Calculated properties

r²SCAN gives Ta$_3$Re$_2$B$_2$ (space group Cmmm) a magnetization M of 0.0 μB/atom.
r²SCAN predicts that GaO (space group Amm2) has a magnetization M of 0.0 μB/atom.
r2SCAN+rVV10 gives Sr2CeS4 (space group Pbam) a magnetization M of 0.0 μB/atom.
r²SCAN predicts that Y$_2$PtTe$_2$ (space group R-3m) has a magnetization M of 0.0 μB/atom.
r²SCAN predicts that Dy2Fe12As7 (space group P-6) (remark: 4f moments left out; the magnetic order is undecided) has a magnetization M of 0.0 μB/atom.
r2SCAN+U predicts that Li$_2$NiHfO$_4$ (space group P2/m) has a magnetization M of 0.0 μB/atom.
HSEsol predicts that MgAuSeI (space group Pmc2$_1$) has a magnetization M of 0.0 μB/atom.
GGA-PBEsol gives ScTiV2 (space group Fm-3m) a magnetization M of 0.0 μB/atom.
r2SCAN+rVV10 predicts that Cu3Au-type ZrPt$_3$ has a magnetization M of 0.0 μB/atom.
HSE predicts that LaNdAl$_2$O$_6$ (space group R32) (remark: 4f moments left out) has a magnetization M of 0.0 μB/atom.
r²SCAN gives Mg$_2$B (space group P-3m1) a magnetization M of 0.0 μB/atom.
r²SCAN predicts that Ba$_3$LaAlTiO$_8$ (space group Pc) has a magnetization M of 0.0 μB/atom.
rev-vdW-DF2 gives KMg2SbP (space group P4/nmm) a magnetization M of 0.0 μB/atom.
HSE gives Cs$_2$WO$_3$(TeO$_3$) (space group P2$_1$3) a magnetization M of 0.0 μB/atom.
HSE gives CdGe$_2$Se$_2$ (space group P-3m1) a magnetization M of 0.0 μB/atom.
HSE gives Bi$_3$CdGe$_3$As$_5$O$_{24}$ (space group P3) a magnetization M of 0.0 μB/atom.